Compound, Symmetry, Functional, Result
cubic Co2TiSi, Fm-3m, r2SCAN, density 6.91 g cm⁻³; decomposition energy (negative if stable) -99 meV per atom; E_coh 5.37 eV atom⁻¹; electronic DOS g(E_F) 0.20 per eV per atom
trigonal NaYZn2S4, P-3m1, r²SCAN+rVV10, density 3.66 g cm⁻³; decomposition energy (negative if stable) 68 meV per atom; E_coh 4.14 eV atom⁻¹
cubic CoNiBeGe, F-43m, r2SCAN, density 7.92 g cm⁻³; decomposition energy (negative if stable) 54 meV per atom; E_coh 4.50 eV atom⁻¹; electronic DOS g(E_F) 0.22 per eV per atom
tetragonal MgPt, P4/mmm, r2SCAN, density 11.79 g cm⁻³; decomposition energy (negative if stable) -99 meV per atom; E_coh 4.61 eV atom⁻¹; electronic DOS g(E_F) 0.20 per eV per atom
tetragonal Ru2MnSn, I4/mmm, r2SCAN, density 10.43 g cm⁻³; decomposition energy (negative if stable) 29 meV per atom; E_coh 4.96 eV atom⁻¹; electronic DOS g(E_F) 0.52 per eV per atom
monoclinic PtAl7F24, C2/m, r2SCAN, density 3.68 g cm⁻³; decomposition energy (negative if stable) 60 meV per atom; E_coh 5.12 eV atom⁻¹
CrCo2, P63/mmc, revTPSS, density 9.08 g cm⁻³; electronic DOS g(E_F) 0.86 per eV per atom
orthorhombic ZnZr6N4, Cmcm, r2SCAN, density 7.07 g cm⁻³; decomposition energy (negative if stable) 18 meV per atom; E_coh 6.49 eV atom⁻¹; electronic DOS g(E_F) 0.34 per eV per atom